Simulation summary

Compound & System & Method & Remark & Result \\
\hline
H diffusion in bulk Rh & - & rev-vdW-DF2 & the same calculation in r2SCAN missed its lab check & hopping barrier of interstitial H 0.39 eV \\
H diffusion along the Ir(111)/β-Si$_3$N$_4$(0001) coincidence interface & matched at 25:3 surface cells, rotated by 30°, Si3N4 strained by 3.2% and 3.2% & PBEsol & the same calculation in r2SCAN missed its lab check; an idealized interface; some host atoms leave their sites in the lowest form & H_i migration barrier, [$\bar{1}$01] direction 1.24 eV; H_i migration barrier, [1$\bar{2}$1] direction 1.24 eV \\
H transport along the Σ9 (114)[1$\bar{1}$0] symmetric tilt GB in bcc W & - & PBEsol & the same calculation in r2SCAN missed its lab check & H_i migration barrier, [1$\bar{1}$0] direction 0.28 eV; H_i migration barrier, [22$\bar{1}$] direction 1.16 eV \\
H diffusion in bulk Mo & - & RPBE+D4 & the same calculation in r2SCAN missed its lab check & hopping barrier of interstitial H 0.15 eV \\
H migration along the hcp Ti (10$\bar{1}$1)[1$\bar{2}$10] symmetric tilt GB & - & PBEsol & the same calculation in r2SCAN missed its lab check & H_i migration barrier, [1$\bar{2}$10] direction 0.42 eV; H_i migration barrier, [10$\bar{1}$$\bar{2}$] direction 0.55 eV \\